DFT results

Within r2SCAN+rVV10, the band of the rock of CH3 bonded to Si (mixed with the antisymmetric Si-C stretch of CH3 bonded to Si; the 2nd highest in wavenumber of 3 such; 2 modes per cell) at the reacting site after the step N-H* + SiMe3(NMe2) → N-SiMe3* + HNMe2 on aminated monoclinic HfO₂(001) bearing 3.8 μ-NH₂ and 3.8 μ-OH per nm² (1.1 nm² cell) (remark: not checked against measurements; the product may have lower forms) is found to have a surface-normal component of the infrared intensity per cell of 0.8 km/mol.
Within GGA-PBEsol, the band of the O-H stretch of hydrogen-bonded OH bonded to two Al and Zn (the higher in wavenumber of 2 such; one mode per cell) at the reacting site after the step O-SiMe3* + ZnEt2 → O-ZnEt* + SiMe3Et (earlier: SiMe3(NMe2) binds at O-H and loses NMe2 as HNMe2) on hydroxyl-terminated α-Al₂O₃(0001) (15.3 μ-OH/nm²) (1.4 nm² cell) (remark: not checked against measurements; another conformer than in r2SCAN+rVV10; the product may have lower forms) is found to have a surface-normal component of the infrared intensity per cell of 1.3 km/mol.
The band of the antisymmetric C-H stretch of CH3 bonded to Si (6 modes per cell) at the reacting site after the step N-H* + SiMe3(NMe2) → N-SiMe3* + HNMe2 on (101̄0) face of beta-Si₃N₄ carrying 4.5 NH₂ sites and 4.5 NH sites per nm² (1.3 nm² cell) was studied in GGA-PBEsol (remark: not checked against measurements; the product may have lower forms), where its surface-normal component of the infrared intensity per cell equals 15 km/mol.
The band of the skeletal bend at CH bonded to two C and Ru (2 modes per cell) at the reacting site before the step O-Ru(C5H5)(CO)2* + H2O → O-Ru(OH)(CO)2* + CpH (earlier: RuCpEt(CO)2 binds at O-H and loses Et as C2H6) on α-cristobalite SiO2(101) with 4.9 single silanols per nm² (1.6 nm² cell) was studied in GGA-PBEsol (remark: not checked against measurements), where its surface-normal component of the infrared intensity per cell equals 14 km/mol.
The band of the C-H stretch of CH bonded to two C and Pt (the higher in wavenumber of 2 such; 3 modes per cell) at the reacting site after the step Pt(MeCp)Me3 → Pt(MeCp)Me2* + Me* on ruthenium(0001) carrying a quarter monolayer of oxygen in hcp hollows, (2×2) (1.0 nm² cell) was studied in r2SCAN+rVV10 (remark: not checked against measurements; the product may have lower forms), where its surface-normal component of the infrared intensity per cell equals 2.8 km/mol.
Within HSE06-D3(BJ), the band of the rock of NH2 bonded to Al and Hf (one mode per cell) at the reacting site after the step N-H* + HfCl4 → N-HfCl3* + HCl on (101̄0) face of AlN whose topmost Al atoms each carry one NH₂ and whose topmost N atoms each carry one H (0.9 nm² cell) (remark: not checked against measurements; this method's intensities are noisy here, and weak ones by twofold or more; the product may have lower forms; less sure, as it couples to atoms that were held) is found to have a surface-normal component of the infrared intensity per cell of 0.3 km/mol.
The band of the bend of SiH bonded to two Cl and Si (the higher in wavenumber of 2 such; one mode per cell) at the reacting site after the step SiH2Cl2(g) → SiHCl2* + H* (at an adatom and the nearest rest atom (bare Si and bare Si)) on clean Si(111) surface in its 2×2 reconstruction with adatoms (1.5 nm² cell) was studied in GGA-PBEsol (remark: not checked against measurements; the product may have lower forms), where its surface-normal component of the infrared intensity per cell equals 0.1 km/mol.
Within rev-vdW-DF2, the band of the O-H stretch of hydrogen-bonded OH bonded to two La (one mode per cell) at the reacting site before the step O-H* + MoO2Cl2 → O-MoO2Cl* + HCl on hydroxylated hexagonal La₂O₃(0001) at a coverage of 10.0 OH per nm² (1.2 nm² cell) (remark: not checked against measurements; one of several forms of this termination) is found to have a surface-normal component of the infrared intensity per cell of 4.9 km/mol.
The band of the in-plane vibration of H bonded to three Ir (the lower in wavenumber of 2 such; one mode per cell) at the reacting site before the step NMe2* + H* → HNMe2 (earlier: HNMe2 dissociates at a bond to H) on bare Ir(111) (1.0 nm² cell) was studied in rev-vdW-DF2 (remark: not checked against measurements), where its surface-normal component of the infrared intensity per cell equals 0.0 km/mol.
The band of the Si-H stretch of SiH2 bonded to two O (the higher in wavenumber of 2 such; one mode per cell) at the reacting site after the step O-H* + O-SiH2(NEt2)* → (O)2SiH2* + HNEt2 (earlier: SiH2(NEt2)2 binds at O-H and loses NEt2 as HNEt2) on amorphous InGaZnO₄ surface with 6.9 OH groups per nm² (1.2 nm² cell) was studied in GGA-PBEsol (remark: not checked against measurements; one small patch, and a learned potential made the glass; the product may have lower forms; rough, from few k-points), where its in-plane IR intensity per cell (x + y) equals 4.3 km/mol.
The band of the bend of CH bonded to two C and Rh (mixed with the C-C stretch of CH bonded to two C and Rh; the 3rd highest in wavenumber of 6 such; 2 modes per cell) at the reacting site before the step C5H5* + H* → CpH (earlier: CpH dissociates at a bond to H) on clean Rh(111) (1.0 nm² cell) was studied in r2SCAN+rVV10 (remark: not checked against measurements), where its surface-normal component of the infrared intensity per cell equals 0.4 km/mol.